crystal  system  functional  remark  result
surface-hydroxylated m-HfO2(001) (7.6 OH_br/nm²)  Sn atom (in C8H25N4Sn; bonded to 4 N, and to 2 O of the surface) of reacted Sn(NMe2)4 (turned into C8H25N4Sn (with H from the slab, on Hf and O)), coverage 0.95 per nm²  PBEsol ΔSCF on r²SCAN+rVV10 geometries  not checked against measurements; other products may be lower  Sn 3d5/2 binding energy shift with respect to the Sn atom bonded to 4 N in Sn(NMe2)4 vapour 0.03 eV
amorphous SiO2 with 4.1 OH per nm²  N atom (in C11H24HfN3; bonded to H, 2 C and Hf; donating an H bond to O) of reacted HfCp(NMe2)3 (turned into C11H24HfN3 (with H from the slab, on O)), coverage 0.69 per nm²  PBEsol ΔSCF on r²SCAN+rVV10 geometries  not checked against measurements; one small patch, and a learned potential made the glass; the surface is metastable, as it has a lower form; other products may be lower  N 1s core-level shift (CLS) vs. N bonded to 2 C and Hf in gas-phase CpHf(NMe2)3, averaged over 3 such atoms 1.99 eV